First-principles data

Calculations on a (11-20)-oriented trigonal Li2HfF6 surface (No. 162) (5.0-Å-thick slab) with PBE yield a mean nearest-neighbor separation of 1.939 angstrom, a slab thickness between the outermost nuclei of 3.560 angstrom and a minimum atomic pair distance r_min of 1.883 angstrom.
Calculations on a (110)-oriented tetragonal Ti2PtAu surface (No. 123) (6.0-Å-thick slab) with WC yield a WF of 3.90 eV.
With PBE, we obtain for an ultrathin sheet of ordered Sc2Se0.5TeS1.5 (remark: doubtful) an EA of 4.73 eV.
Calculations on tetragonal RuNiAl2 (No. 123) with PBEsol yield a unit-cell edge length a of 2.971 angstrom, a lattice parameter c of 5.675 angstrom, a volumetric mass density of 7.084 g cm⁻³, a mean nearest-neighbor separation of 2.534 angstrom and a minimum atomic pair distance r_min of 2.533 angstrom.